Simulation summary

Crystal & Symmetry & Theory & Average volume per atom [A^3/atom] \\
\hline
Hf$_{2}$ZrTiO$_{8}$ & No. 21 & MACE-MPA-0 (machine-learned potential) & 13.8 \\
ordered Sc$_{0.75}$Al$_{0.25}$N & No. 166 & DFT (r2SCAN) & 10.6 \\